DFT results

tetragonal ZnSrSbF (P4/nmm), neutral O interstitial, supercell of 32 atoms by DFT (r2SCAN) → largest shift of a host atom 0.443 Å
rhombohedral Zr$_6$BI$_{12}$ (R$\bar{3}$), neutral Zr vacancy, supercell of 38 atoms by DFT (r2SCAN) → largest shift of a host atom 0.268 Å
tetragonal TiSrO$_3$, neutral H interstitial, supercell of 40 atoms by DFT (PBEsol) (remark: doubtful: the cells may differ in a second way, such as a distortion that only some of them made, so their differences needn't come from the stated change) → largest shift of a host atom 0.392 Å
cubic Pt$_7$Ir (Fm$\bar{3}$m), neutral H interstitial, supercell of 32 atoms by DFT (r2SCAN) → largest shift of a host atom 0.094 Å
RhCo6Ni2Al3 (Fmmm), neutral Al vacancy (next to 8 Co, 3 Ni and 1 Rh), 36-atom cell by DFT (r2SCAN) (remark: doubtful: the cells may differ in a second way, such as a distortion that only some of them made, so their differences needn't come from the stated change) → largest shift of a host atom 0.384 Å
monoclinic VNa$_3$Br$_6$ (C2), neutral Br vacancy (site 2 of 3), supercell of 30 atoms by DFT (r2SCAN) → largest shift of a host atom 0.343 Å
tetragonal Mo$_4$V$_5$ (I4/mmm), neutral N interstitial, supercell of 27 atoms by DFT (r2SCAN) → largest shift of a host atom 0.321 Å
trigonal InCdRbCl$_6$ (P312), neutral Cl interstitial, supercell of 27 atoms by hybrid DFT (HSE06) → largest shift of a host atom 0.435 Å
Ca2CuN2 (I4/mmm), neutral Cu interstitial, 25-atom cell by DFT (r2SCAN) → largest shift of a host atom 0.448 Å
monoclinic CoLiPO$_4$ (C2/c), neutral O vacancy (3-fold site), supercell of 42 atoms by DFT (r2SCAN) → largest shift of a host atom 0.193 Å
rhombohedral InCu$_2$Ba (R$\bar{3}$m), neutral O interstitial, supercell of 32 atoms by DFT (r2SCAN) → largest shift of a host atom 0.170 Å
cubic AlGa$_6$InN$_8$ (F$\bar{4}$3m), neutral Ga interstitial, supercell of 32 atoms by DFT (PBEsol) → largest shift of a host atom 0.686 Å
orthorhombic Al$_2$CaS$_2$Se$_2$ (Cccm), neutral Al interstitial, supercell of 56 atoms by DFT (r2SCAN) → largest shift of a host atom 0.111 Å
trigonal GaNiTlF$_6$ (P312), neutral Li interstitial, supercell of 27 atoms by DFT (r2SCAN) → largest shift of a host atom 0.221 Å
trigonal ordered SnS$_{1.2}$Se$_{0.8}$ (P$\bar{3}$m1), neutral S interstitial, supercell of 45 atoms by r2SCAN+D3(BJ) → largest shift of a host atom 1.683 Å
Ca2NbPt3Ge4 (P-4m2), neutral H interstitial, 30-atom cell by DFT (r2SCAN) → largest shift of a host atom 0.088 Å
ScRh3C (Pm-3m), neutral B interstitial, 35-atom cell by DFT (r2SCAN) → largest shift of a host atom 1.532 Å
triclinic Zn$_2$Ag$_{10}$Ba (P$\bar{1}$), neutral H interstitial, supercell of 26 atoms by DFT (r2SCAN) → largest shift of a host atom 0.091 Å
monoclinic MnCuBr$_6$ (C2/m), neutral Br interstitial, supercell of 24 atoms by rVV10 → largest shift of a host atom 1.850 Å
trigonal Zn$_4$HgCdS$_6$ (P3m1), neutral H interstitial, supercell of 36 atoms by DFT (r2SCAN) → largest shift of a host atom 0.534 Å
orthorhombic Co$_5$Ti$_6$ (Cmmm), neutral H interstitial, supercell of 33 atoms by DFT (PBEsol) → largest shift of a host atom 0.044 Å
tetragonal ordered Hg$_{0.2}$Zn$_{0.8}$S (I$\bar{4}$), neutral Zn interstitial, supercell of 40 atoms by DFT (r2SCAN) → largest shift of a host atom 1.105 Å
monoclinic Sn$_2$CaK$_2$S$_4$ (C2/m), neutral Ca interstitial, supercell of 27 atoms by hybrid DFT (HSE06) → largest shift of a host atom 2.862 Å
hexagonal Ga$_2$CoTi$_6$ (P$\bar{6}$2m), neutral H interstitial, supercell of 27 atoms by DFT (r2SCAN) → largest shift of a host atom 0.054 Å
monoclinic Hf$_5$YN$_6$ (C2/m), neutral N interstitial, supercell of 36 atoms by DFT (r2SCAN) → largest shift of a host atom 0.355 Å
monoclinic AlGa$_5$NP$_5$ (Pm), neutral P antisite on the Ga site (site 1 of 5), supercell of 24 atoms by DFT (r2SCAN) → largest shift of a host atom 0.246 Å
hexagonal ZnRh$_3$ (P6$_3$/mmc), neutral H interstitial, supercell of 24 atoms by DFT (r2SCAN) → largest shift of a host atom 0.034 Å
tetragonal CuKC$_2$ (P4$_2$/mmc), neutral K interstitial, supercell of 32 atoms by DFT (r2SCAN) → largest shift of a host atom 0.644 Å
tetragonal Al$_6$PAs$_5$ (P$\bar{4}$m2), neutral Al interstitial, supercell of 48 atoms by DFT (r2SCAN) → largest shift of a host atom 0.247 Å
MgLa2TiO6 (C2/m), neutral O vacancy (5-fold site), 30-atom cell by hybrid DFT (HSE06) → largest shift of a host atom 0.055 Å
trigonal PdZrAs (P31m), neutral As antisite on the Pd site, supercell of 27 atoms by DFT (r2SCAN) → largest shift of a host atom 0.361 Å
tetragonal Pt$_5$TiP (P4/mmm), neutral Ti interstitial, supercell of 28 atoms by DFT (r2SCAN) → largest shift of a host atom 0.104 Å